Task: estimate the BEEF-vdW result for a neutral Mo vacancy (site 1 of 5) in trigonal WMo5N3 (P3m1, No. 156) (pure-element reservoirs, 36-atom supercell) (remark: doubtful: it includes the strain energy of another functional's geometry).
Answer: formation energy E_f 2.02 eV

Q: What does HSE06 give for monoclinic LaY5P2As4 (C2/m, No. 12) (remark: doubtful: it includes the strain energy of another functional's geometry)?
A: The formation enthalpy is -1.82 eV per atom.

Task: estimate the r²SCAN result for a neutral O interstitial in tetragonal Ti3Si2 (P4/mbm, No. 127) (30-atom supercell, Ti-rich conditions).
Answer: formation energy E_f -4.40 eV

Q: What does HSE12 give for a (110)-oriented surface of monoclinic Co2P2O7 (C2/m, No. 12) (15.0 Å thick layer)?
A: The calculated bandgap is 5.52 eV.

Q: What does PET-MAD-S 1.6 (machine-learned potential) give for TaNbAsP (Cm)?
A: The mean atomic volume is 16.6 Å^3/atom.

Q: What does rVV10 give for a sheet of WMo2ReSe8 (Pm) (1 layer)?
A: The electronic density of states near the Fermi level (within about 0.2 eV) is 0.558 states/eV per atom.

Q: What does BEEF-vdW give for a (110)-oriented surface of cubic CoGaGe (F-43m, No. 216) (7.9 Å thick layer)?
A: The vacuum work function is 4.75 eV.

Task: estimate the r²SCAN+D3(BJ) result for Si substituting for Mg in geikielite (MgTiO3) (site fraction 1/8).
Answer: substitution energy 3.30 eV